Compound  Space group  Functional  Result
KCuP3O9  #1  r²SCAN+U  calculated Eg 2.46 eV
BaNiIrSi2  #119  r2SCAN  D(EF) with spin-orbit interaction 0.49 per eV per atom